r2SCAN run on tetragonal Zr3InN in P4/mbm finished: ε″ (interband, 0.5 eV) = 53, ε″ (interband, 0.75 eV) = 32, ε″ (interband, 1 eV) = 28, ε″ (interband, 1.25 eV) = 24, ε″ (interband, 1.5 eV) = 22, ε″ (interband, 2 eV) = 22
r2SCAN run on orthorhombic Sc12Co5Al in Immm finished: ⟨V_Bader⟩(Sc) = 14.2 Å³, ⟨V_Bader⟩(Co) = 27.3 Å³, ⟨V_Bader⟩(Al) = 38.6 Å³
r2SCAN run on tetragonal IrPdIn2 in P4/mmm finished: plasma frequency ωp = 6.05 eV, Fermi velocity vF (rms) = 10.6 ×10⁵ m/s, ρλ = 14.5 ×10⁻¹⁶ Ω m², lowest plasma frequency ωp = 5.44 eV, largest intraband plasma frequency = 7.11 eV, ρλ along the most favorable axis = 11.4 ×10⁻¹⁶ Ω m²
r2SCAN run on orthorhombic CsKCdH4 in Cmcm finished: formation energy = -0.23 eV atom⁻¹
r2SCAN+U run on Cs2LiNiF6 in C2/m finished: formation energy = -2.68 eV atom⁻¹
r2SCAN+U run on tetragonal Sr2CuO2F2 in I4/mmm finished: distance between the nearest copper and oxygen atoms = 1.92 angstrom, distance between the nearest strontium and fluorine atoms = 2.47 angstrom
r2SCAN run on trigonal AcAlIO6 in P312 finished: number of 3p electrons per aluminum atom in filled states = 0.6, DOS-weighted average of E − EF over occupied Al 3p states = -5.66 eV, number of 6d electrons per actinium atom in filled states = 0.9, DOS-weighted average of E − EF over occupied Ac 6d states = -4.76 eV, number of 5f electrons per actinium atom in filled states = 0.4, DOS-weighted average of E − EF over occupied Ac 5f states = -4.13 eV
r2SCAN run on monoclinic CaNpVO6 in C2/c finished: m*_DOS (electrons) = 22 m0, effective conduction band density of states (300 K) = 2.6e+21 cm^-3, gap to the next-higher conduction band in the same spin channel = 0.00 eV, density-of-states mass md* for holes = 24 m0, valence band effective density of states Nv at 300 K = 3e+21 cm^-3, VB1–VB2 splitting in the spin channel of the VBM = 0.00 eV